Calculated properties

At the PBEsol on HSE06 geometries level, a Co_Ti center in tetragonal O3SrTi [#140] (charge -1, spin 2, about C1 symmetry, nucleus: Ti with 6 O at 1.87 to 2.04 Å, 3.88 Å from the atom with the most spin) (remark: the ground state is unsure; some of the distortion may be the host's own) shows a net unpaired spin inside the atomic Voronoi polyhedron of 0.013 electrons.
At the DD-PBE0 on HSE06 geometries level, the Sc_Hf–Ta_Hf center in m-HfO2 (charge +1, spin 1/2, about C1 symmetry, nucleus: Hf with 7 O at 2.04 to 2.24 Å, 2.24 Å from the atom with the most spin) shows a net unpaired spin inside the atomic Voronoi polyhedron of -0.011 electrons.
At the r2SCAN on HSE06 geometries level, F on O's site next to Ge on La's site in hexagonal La2O3 [P-3m1] (charge -1, spin 1/2, on the O site with 4 La at a mean 2.39 Å, about C1 symmetry, nucleus: Ge with 2 O at 1.93 to 1.99 Å and 1 La at 3.24 Å, part of the defect and with the most spin) (remark: this charge is never the stable one) shows a net unpaired spin inside the atomic Voronoi polyhedron of 0.479 electrons.
At the r2SCAN on HSE06 geometries level, the Sb_Si–Se_Si center in diamond cubic Si (charge 0, spin 1/2, about C3v symmetry, nucleus: Si with 4 Si at 2.36 Å, 5.8 Å from the atom with the most spin, mean of 6 alike) (remark: probably depends on the cell's size) shows a net unpaired spin inside the atomic Voronoi polyhedron of 0.008 electrons.
According to r2SCAN on HSE06 geometries, Fe on Ge's site in diamond-cubic Ge [Fd-3m] (at the measured lattice, charge -2, spin 2, about D2d symmetry, nucleus: Ge with 4 Ge at 2.44 to 2.46 Å, 3.97 Å from the atom with the most spin, mean of 8 alike) has a net unpaired spin inside the atomic Voronoi polyhedron of 0.022 electrons.
According to HSE06, a Tc_Si center in alpha-quartz O2Si [#154] (charge -1, spin 2, about C2 symmetry, nucleus: Si with 4 O at 1.57 to 1.63 Å, 3.29 Å from the atom with the most spin, mean of 2 alike) has a net unpaired spin inside the atomic Voronoi polyhedron of 0.014 electrons, a net s-electron spin within the atom's projector augmented-wave sphere of 0.004 electrons, a N_p↑ − N_p↓ in the atom's PAW sphere of 0.006 electrons and an atomic d spin population ρ_d (PAW sphere) of 0.004 electrons.
According to r2SCAN on HSE06 geometries, the F_O–N_O center in N2OSi2 [#36] (charge +1, spin 1/2, about Cs symmetry, nucleus: F with 2 Si at 1.78 to 1.79 Å, part of the defect, 3.04 Å from the atom with the most spin) has a net unpaired spin inside the atomic Voronoi polyhedron of -0.001 electrons.
According to r2SCAN on HSE06 geometries, the N_O–Vac_In center in GaInO4Zn [#10] (Ga and Zn ordered in rows, charge -1, spin 1/2, on the In site with 6 O at a mean 2.19 Å and the O site with 1 Ga and 3 In at a mean 2.15 Å, about C1 symmetry, nucleus: N with 1 O at 1.35 Å, 1 Ga at 2.00 Å and 1 In at 2.23 Å, part of the defect and with the most spin) (remark: this charge is never the stable one) has a net unpaired spin inside the atomic Voronoi polyhedron of 0.691 electrons.
According to DD-PBE0 on HSE06 geometries, a vanadium dopant on a Si site paired with a F interstitial defect in 4H-CSi (4H polytype, charge -2, spin 1, on the hexagonal site of Si, about Cs symmetry, nucleus: Si with 4 C at 1.84 to 1.89 Å, 3.08 Å from the atom with the most spin, mean of 3 alike) has a net unpaired spin inside the atomic Voronoi polyhedron of 0.012 electrons.
According to HSE06, a vanadium dopant on a Hf site in zircon-type HfO4Si (charge -1, spin 1, about Cs symmetry, nucleus: V with 7 O at 2.01 to 2.28 Å, part of the defect and with the most spin) has a net unpaired spin inside the atomic Voronoi polyhedron of 1.898 electrons, a net s-electron spin within the atom's projector augmented-wave sphere of 0.010 electrons, a N_p↑ − N_p↓ in the atom's PAW sphere of 0.012 electrons and an atomic d spin population ρ_d (PAW sphere) of 1.853 electrons.
According to r2SCAN on HSE06 geometries, the Hf_Al–Ti_Al center in wurtzite AlN (charge 0, spin 1, about C1 symmetry, nucleus: Ti with 4 N at 1.99 to 2.11 Å, part of the defect and with the most spin) has a net unpaired spin inside the atomic Voronoi polyhedron of 1.194 electrons.
At the r2SCAN on HSE06 geometries level, the Be_Ga–P_N center in wurtzite GaN [#186] (charge 0, spin 1/2, about Cs symmetry, nucleus: N with 1 Be at 1.74 Å and 3 Ga at 1.94 to 1.97 Å, 3.02 Å from the atom with the most spin) shows a net unpaired spin inside the atomic Voronoi polyhedron of 0.077 electrons.
At the r2SCAN on HSE06 geometries level, Be on C's site next to a vacancy of C in C [Fd-3m] (charge -3, spin 1/2, about Cs symmetry, nucleus: C with 4 C at 1.52 to 1.56 Å, 1.52 Å from the atom with the most spin, mean of 2 alike) shows a net unpaired spin inside the atomic Voronoi polyhedron of -0.005 electrons.
At the DD-PBE0 on HSE06 geometries level, Si on Hf's site next to W on Hf's site in HfZrO4 [Pc] (polar orthorhombic phase, Hf and Zr in alternate (001) planes, charge +1, spin 1/2, about C1 symmetry, nucleus: Zr with 7 O at 2.05 to 2.26 Å, 3.38 Å from the atom with the most spin) shows a net unpaired spin inside the atomic Voronoi polyhedron of 0.005 electrons.
According to PBEsol on HSE06 geometries, the Nb_Zr–Vac_O center in monoclinic O2Zr [#14] (charge -2, spin 1/2, on the O site with 4 Zr at a mean 2.21 Å, about C1 symmetry, nucleus: Zr with 7 O at 2.05 to 2.28 Å, 3.47 Å from the atom with the most spin) has a net unpaired spin inside the atomic Voronoi polyhedron of 0.004 electrons.
According to HSE06, the N_O–Zn_Sn center in rutile O2Sn (charge 0, spin 1/2, about C1 symmetry, nucleus: Sn with 5 O at 2.02 to 2.11 Å and 1 N at 2.16 Å, 2.16 Å from the atom with the most spin) has a net unpaired spin inside the atomic Voronoi polyhedron of -0.004 electrons, a net s-electron spin within the atom's projector augmented-wave sphere of -0.006 electrons, a N_p↑ − N_p↓ in the atom's PAW sphere of -0.007 electrons, an atomic d spin population ρ_d (PAW sphere) of 0.002 electrons and a f-electron spin density integrated over the atomic PAW sphere of 0.002 electrons.
At the PBEsol on HSE06 geometries level, the Ti_In–O_i center in c-In2O3 (charge +2, spin 1/2, on the In site with 6 O at a mean 2.19 Å, about C1 symmetry, nucleus: Ti with 7 O at 1.91 to 2.13 Å, part of the defect, 2.13 Å from the atom with the most spin) shows a net unpaired spin inside the atomic Voronoi polyhedron of -0.018 electrons.
At the DD-PBE0 on HSE06 geometries level, the Ge_Y–Vac_O center in C-type O3Y2 (charge -2, spin 1/2, on the Y site with 6 O at a mean 2.28 Å, about C1 symmetry, nucleus: Y with 5 O at 2.23 to 2.29 Å, 3.24 Å from the atom with the most spin) shows a net unpaired spin inside the atomic Voronoi polyhedron of 0.034 electrons.
At the PBEsol on HSE06 geometries level, Co on Si's site in zinc-blende SiGe [F-43m] (an ordered alloy, charge 0, spin 1/2, about C3v symmetry, nucleus: Si with 4 Ge at 2.39 to 2.40 Å, 7.84 Å from the atom with the most spin, mean of 3 alike) (remark: another electronic state than HSE06's; may be spin-contaminated) shows a net unpaired spin inside the atomic Voronoi polyhedron of 0.008 electrons.
According to r2SCAN on HSE06 geometries, the F_O–F_O center in rutile O2Ti (charge 0, spin 1, about C2 symmetry, nucleus: Ti with 6 O at 1.91 to 2.00 Å, 3.56 Å from the atom with the most spin, mean of 2 alike) has a net unpaired spin inside the atomic Voronoi polyhedron of 0.026 electrons.
According to r2SCAN on HSE06 geometries, the Si_Al–Vac_O center in theta-Al2O3 (charge 0, spin 1/2, on the Al site with 4 O at a mean 1.77 Å and the O site with 3 Al at a mean 1.79 Å, about C1 symmetry, nucleus: Si with 3 O at 1.70 to 1.75 Å and 1 Al at 2.45 Å, part of the defect, 3.27 Å from the atom with the most spin) has a net unpaired spin inside the atomic Voronoi polyhedron of 0.153 electrons.
At the r2SCAN on HSE06 geometries level, the P_Si–H_i center in zircon (O4SiZr) (charge -1, spin 1/2, about C1 symmetry, nucleus: P with 1 H at 1.38 Å and 4 O at 1.58 to 1.71 Å, part of the defect, 3.83 Å from the atom with the most spin) (remark: this charge is never the stable one) shows a net unpaired spin inside the atomic Voronoi polyhedron of 0.010 electrons.
At the DD-PBE0 on HSE06 geometries level, the Vac_In–H_i center in zinc-blende InP [#216] (charge -1, spin 1/2, about Cs symmetry, nucleus: P with 4 In at 2.56 to 2.57 Å, 4.06 Å from the atom with the most spin, mean of 2 alike) shows a net unpaired spin inside the atomic Voronoi polyhedron of 0.046 electrons.